With r²SCAN with a full core hole, we obtain for an O atom (neighbours In at 2.16 Å (which has 6 O), In at 2.19 Å (5 O), In at 2.21 Å (5 O), In at 2.41 Å (6 O); 1.77 Å from the defect) at an O vacancy (charge +2; the missing O was bonded to 3 In; nearest metals In at 1.7 Å, In at 2.3 Å, In at 2.4 Å, In at 3.1 Å and In at 3.3 Å) in amorphous mixed oxide of indium, gallium and zinc in the atomic proportions 10:1:1 (1 eV broadening, energy scale calibrated to ZnO's measured peak) (remark: such values missed their lab check; a learned potential made the glass; includes a lasting rearrangement of the glass) an onset of the O K-edge absorption (where the cross-section reaches 0.25 Mb) of 531.32 eV, a centroid of the O K-edge absorption (over 528 to 548 eV) of 537.97 eV, a peak energy of the O K-edge absorption (1st of 2 peaks) of 533.0 eV and a peak energy of the O K-edge absorption (2nd of 2 peaks) of 536.2 eV.
Calculations on an O atom (neighbours Ga at 1.87 Å (which has 5 O), Ga at 1.91 Å (4 O), In at 2.19 Å (5 O), In at 2.38 Å (6 O)) in amorphous-phase InGaZnO4 (defect-free, quenched sample 3, 1 eV broadening, energy scale calibrated to ZnO's measured peak) with LAK with a full core hole on r²SCAN geometries (remark: such values missed their lab check; a learned potential made the glass) yield an onset of the O K-edge absorption (where the cross-section reaches 0.25 Mb) of 532.46 eV, a centroid of the O K-edge absorption (over 528 to 548 eV) of 538.84 eV, a peak energy of the O K-edge absorption (1st of 3 peaks) of 534.3 eV, a peak energy of the O K-edge absorption (2nd of 3 peaks) of 536.0 eV and a peak energy of the O K-edge absorption (3rd of 3 peaks) of 541.1 eV.
With r²SCAN with a full core hole, we obtain for an O atom (neighbours Zn at 1.89 Å (which has 4 O), Zn at 1.96 Å (4 O), In at 2.05 Å (6 O)) in amorphous mixed oxide of indium, gallium and zinc in the atomic proportions 1:3:6 (defect-free, quenched sample 4, 1 eV broadening, energy scale calibrated to ZnO's measured peak) (remark: such values missed their lab check; a learned potential made the glass) an onset of the O K-edge absorption (where the cross-section reaches 0.25 Mb) of 531.46 eV, a centroid of the O K-edge absorption (over 528 to 548 eV) of 538.15 eV, a peak energy of the O K-edge absorption (1st of 3 peaks) of 533.1 eV, a peak energy of the O K-edge absorption (2nd of 3 peaks) of 537.5 eV and a peak energy of the O K-edge absorption (3rd of 3 peaks) of 542.1 eV.
With r²SCAN with a full core hole, we obtain for an O atom (neighbours In at 2.09 Å (which has 5 O), In at 2.12 Å (5 O), In at 2.21 Å (6 O)) in amorphous-phase In2O3 (defect-free, quenched sample 3, 1 eV broadening, energy scale calibrated to ZnO's measured peak) (remark: such values missed their lab check; a learned potential made the glass) an onset of the O K-edge absorption (where the cross-section reaches 0.25 Mb) of 530.83 eV, a centroid of the O K-edge absorption (over 528 to 548 eV) of 537.70 eV, a peak energy of the O K-edge absorption (1st of 3 peaks) of 533.4 eV, a peak energy of the O K-edge absorption (2nd of 3 peaks) of 536.1 eV and a peak energy of the O K-edge absorption (3rd of 3 peaks) of 543.3 eV.
With r²SCAN with a full core hole, we obtain for an O atom (of a hydroxyl; neighbours Zn at 1.92 Å (which has 4 O), Zn at 2.01 Å (4 O), In at 2.45 Å (6 O); H at 0.988 Å; 0.99 Å from the defect) at interstitial H (charge +1; as a hydroxyl; nearest metals Zn at 2.3 Å, Zn at 2.5 Å, Ga at 2.5 Å, In at 2.9 Å and Ga at 3.0 Å) in amorphous mixed oxide of indium, gallium and zinc in the atomic proportions 1:1:2 (1 eV broadening, energy scale calibrated to ZnO's measured peak) (remark: such values missed their lab check; a learned potential made the glass) an onset of the O K-edge absorption (where the cross-section reaches 0.25 Mb) of 533.91 eV, a centroid of the O K-edge absorption (over 528 to 548 eV) of 539.45 eV, a peak energy of the O K-edge absorption (1st of 2 peaks) of 539.0 eV and a peak energy of the O K-edge absorption (2nd of 2 peaks) of 546.7 eV.
Calculations on an O atom (neighbours Zn at 2.02 Å (which has 4 O), In at 2.14 Å (5 O), Zn at 2.24 Å (5 O), In at 2.36 Å (6 O)) in amorphous In-Ga-Zn oxide (In:Ga:Zn = 5:1:6) (defect-free, quenched sample 4, 1 eV broadening, energy scale calibrated to ZnO's measured peak) with r²SCAN with a full core hole (remark: such values missed their lab check; a learned potential made the glass) yield an onset of the O K-edge absorption (where the cross-section reaches 0.25 Mb) of 531.27 eV, a centroid of the O K-edge absorption (over 528 to 548 eV) of 537.82 eV, a peak energy of the O K-edge absorption (1st of 2 peaks) of 532.9 eV and a peak energy of the O K-edge absorption (2nd of 2 peaks) of 535.6 eV.
Calculations on an O atom (neighbours Ga at 1.85 Å (which has 4 O), Ga at 1.85 Å (4 O), Ga at 2.25 Å (5 O)) in amorphous-phase Ga2O3 (defect-free, quenched sample 1, 1 eV broadening, energy scale calibrated to ZnO's measured peak) with r²SCAN with a full core hole (remark: such values missed their lab check; a learned potential made the glass) yield an onset of the O K-edge absorption (where the cross-section reaches 0.25 Mb) of 532.40 eV, a centroid of the O K-edge absorption (over 528 to 548 eV) of 538.40 eV, a peak energy of the O K-edge absorption (1st of 3 peaks) of 533.6 eV, a peak energy of the O K-edge absorption (2nd of 3 peaks) of 537.9 eV and a peak energy of the O K-edge absorption (3rd of 3 peaks) of 544.5 eV.
With r²SCAN with half a core hole, we obtain for an O atom (of a hydroxyl; neighbours Ga at 1.99 Å (which has 5 O), Zn at 2.01 Å (4 O), Zn at 2.18 Å (5 O); H at 0.979 Å; 0.98 Å from the defect) at interstitial H (charge +1; as a hydroxyl; nearest metals Zn at 2.4 Å, Ga at 2.5 Å, Zn at 2.7 Å, Zn at 2.7 Å and Zn at 2.7 Å) in amorphous mixed oxide of indium, gallium and zinc in the atomic proportions 1:1:4 (1 eV broadening, energy scale calibrated to ZnO's measured peak) (remark: such values missed their lab check; a learned potential made the glass; includes a lasting rearrangement of the glass) an onset of the O K-edge absorption (where the cross-section reaches 0.25 Mb) of 533.81 eV, a centroid of the O K-edge absorption (over 528 to 548 eV) of 540.59 eV, a peak energy of the O K-edge absorption (1st of 2 peaks) of 536.1 eV and a peak energy of the O K-edge absorption (2nd of 2 peaks) of 541.1 eV.
With LAK with a full core hole on r²SCAN geometries, we obtain for an O atom (neighbours Ga at 1.84 Å (which has 4 O), Ga at 1.90 Å (5 O), Zn at 1.96 Å (5 O)) in amorphous mixed oxide of indium, gallium and zinc in the atomic proportions 2:1:2 (defect-free, quenched sample 3, 1 eV broadening, energy scale calibrated to ZnO's measured peak) (remark: such values missed their lab check; a learned potential made the glass) an onset of the O K-edge absorption (where the cross-section reaches 0.25 Mb) of 532.63 eV, a centroid of the O K-edge absorption (over 528 to 548 eV) of 538.85 eV, a peak energy of the O K-edge absorption (1st of 4 peaks) of 534.6 eV, a peak energy of the O K-edge absorption (2nd of 4 peaks) of 536.5 eV, a peak energy of the O K-edge absorption (3rd of 4 peaks) of 542.3 eV and a peak energy of the O K-edge absorption (4th of 4 peaks) of 545.1 eV.
Calculations on an O atom (neighbours Ga at 1.85 Å (which has 5 O), Ga at 1.86 Å (4 O), Zn at 1.90 Å (4 O)) in amorphous mixed oxide of indium, gallium and zinc in the atomic proportions 1:2:1 (defect-free, quenched sample 4, 1 eV broadening, energy scale calibrated to ZnO's measured peak) with r²SCAN with half a core hole (remark: such values missed their lab check; a learned potential made the glass) yield an onset of the O K-edge absorption (where the cross-section reaches 0.25 Mb) of 532.81 eV, a centroid of the O K-edge absorption (over 528 to 548 eV) of 539.55 eV, a peak energy of the O K-edge absorption (1st of 3 peaks) of 535.8 eV, a peak energy of the O K-edge absorption (2nd of 3 peaks) of 537.9 eV and a peak energy of the O K-edge absorption (3rd of 3 peaks) of 540.6 eV.
With LAK with a full core hole on r²SCAN geometries, we obtain for an O atom (neighbours In at 2.06 Å (which has 5 O), In at 2.13 Å (5 O), In at 2.21 Å (5 O), In at 2.45 Å (5 O); 2.4 Å from the defect) at an O vacancy (charge +2; the missing O was bonded to 2 In and 2 Ga; nearest metals Ga at 2.2 Å, In at 2.3 Å, In at 2.5 Å, Ga at 2.8 Å and Zn at 3.3 Å) in amorphous In-Ga-Zn oxide (In:Ga:Zn = 4:1:1) (1 eV broadening, energy scale calibrated to ZnO's measured peak) (remark: such values missed their lab check; a learned potential made the glass; includes a lasting rearrangement of the glass) an onset of the O K-edge absorption (where the cross-section reaches 0.25 Mb) of 531.39 eV, a centroid of the O K-edge absorption (over 528 to 548 eV) of 538.13 eV, a peak energy of the O K-edge absorption (1st of 4 peaks) of 532.8 eV, a peak energy of the O K-edge absorption (2nd of 4 peaks) of 535.4 eV, a peak energy of the O K-edge absorption (3rd of 4 peaks) of 541.1 eV and a peak energy of the O K-edge absorption (4th of 4 peaks) of 543.3 eV.
Calculations on an O atom (neighbours Zn at 1.94 Å (which has 4 O), Zn at 2.02 Å (5 O), Zn at 2.03 Å (4 O), Zn at 2.07 Å (4 O)) in amorphous InZnO_x (In/Zn = 1/3) (defect-free, quenched sample 2, 1 eV broadening, energy scale calibrated to ZnO's measured peak) with r²SCAN with half a core hole (remark: such values missed their lab check; a learned potential made the glass) yield an onset of the O K-edge absorption (where the cross-section reaches 0.25 Mb) of 531.94 eV, a centroid of the O K-edge absorption (over 528 to 548 eV) of 538.70 eV, a peak energy of the O K-edge absorption (1st of 3 peaks) of 534.6 eV, a peak energy of the O K-edge absorption (2nd of 3 peaks) of 537.5 eV and a peak energy of the O K-edge absorption (3rd of 3 peaks) of 546.5 eV.
With LAK with a full core hole on r²SCAN geometries, we obtain for an O atom (neighbours In at 2.11 Å (which has 5 O), In at 2.11 Å (6 O), In at 2.22 Å (6 O)) in amorphous InGaO_x (In/Ga = 3/1) (defect-free, quenched sample 4, 1 eV broadening, energy scale calibrated to ZnO's measured peak) (remark: such values missed their lab check; a learned potential made the glass) an onset of the O K-edge absorption (where the cross-section reaches 0.25 Mb) of 531.25 eV, a centroid of the O K-edge absorption (over 528 to 548 eV) of 537.69 eV, a peak energy of the O K-edge absorption (1st of 2 peaks) of 533.3 eV and a peak energy of the O K-edge absorption (2nd of 2 peaks) of 538.9 eV.
Calculations on an O atom (neighbours Ga at 1.82 Å (which has 4 O), Ga at 1.87 Å (6 O), In at 2.20 Å (6 O)) in amorphous mixed oxide of indium, gallium and zinc in the atomic proportions 2:1:1 (defect-free, quenched sample 4, 1 eV broadening, energy scale calibrated to ZnO's measured peak) with r²SCAN with a full core hole (remark: such values missed their lab check; a learned potential made the glass) yield an onset of the O K-edge absorption (where the cross-section reaches 0.25 Mb) of 532.50 eV, a centroid of the O K-edge absorption (over 528 to 548 eV) of 539.05 eV, a peak energy of the O K-edge absorption (1st of 3 peaks) of 534.5 eV, a peak energy of the O K-edge absorption (2nd of 3 peaks) of 538.4 eV and a peak energy of the O K-edge absorption (3rd of 3 peaks) of 540.5 eV.
With r²SCAN with half a core hole, we obtain for an O atom (neighbours Zn at 2.02 Å (which has 5 O), In at 2.09 Å (4 O), In at 2.32 Å (5 O), In at 2.33 Å (5 O); 2.53 Å from the defect) at an O vacancy (charge +2; the missing O was bonded to 1 In, 1 Ga and 1 Zn; nearest metals Zn at 2.1 Å, Ga at 2.4 Å, In at 2.5 Å, In at 3.0 Å and Zn at 3.0 Å) in amorphous In-Ga-Zn oxide (In:Ga:Zn = 4:2:3) (1 eV broadening, energy scale calibrated to ZnO's measured peak) (remark: such values missed their lab check; a learned potential made the glass) an onset of the O K-edge absorption (where the cross-section reaches 0.25 Mb) of 530.79 eV, a centroid of the O K-edge absorption (over 528 to 548 eV) of 538.19 eV, a peak energy of the O K-edge absorption (1st of 4 peaks) of 534.9 eV, a peak energy of the O K-edge absorption (2nd of 4 peaks) of 537.0 eV, a peak energy of the O K-edge absorption (3rd of 4 peaks) of 542.1 eV and a peak energy of the O K-edge absorption (4th of 4 peaks) of 546.0 eV.
Calculations on an O atom (neighbours Zn at 2.16 Å (which has 4 O), Zn at 2.27 Å (4 O), In at 2.30 Å (5 O), In at 2.35 Å (6 O), In at 2.40 Å (6 O)) in amorphous In-Zn oxide (In:Zn = 1:1) (defect-free, quenched sample 4, 1 eV broadening, energy scale calibrated to ZnO's measured peak) with r²SCAN with a full core hole (remark: such values missed their lab check; a learned potential made the glass) yield an onset of the O K-edge absorption (where the cross-section reaches 0.25 Mb) of 531.15 eV, a centroid of the O K-edge absorption (over 528 to 548 eV) of 537.48 eV, a peak energy of the O K-edge absorption (1st of 2 peaks) of 532.7 eV and a peak energy of the O K-edge absorption (2nd of 2 peaks) of 536.8 eV.